| compound | space group | system | functional | result |
|---|---|---|---|---|
| AgCa2O6Te | P1 | neutral interstitial Ag, 30-atom supercell | r²SCAN | density of states within about 0.4 eV of the Fermi energy 0.217 states/eV per atom |
| Fe5Hf | F-43m | - | PBEsol+SOC | density of states within about 0.4 eV of the Fermi energy 0.861 states/eV per atom; maximum atom-resolved spin moment 2.850 μ_B; maximum absolute m_orb over all atomic sites 0.063 μ_B |
| Se4Ti5 | I4/m | - | PBEsol | density of states within about 0.4 eV of the Fermi energy 0.737 states/eV per atom |
| NbSe5Te3W3 | P3m1 | P at the Se position (site 3 of 5), 1 out of 15 | r²SCAN | density of states within about 0.4 eV of the Fermi energy 0.353 states/eV per atom |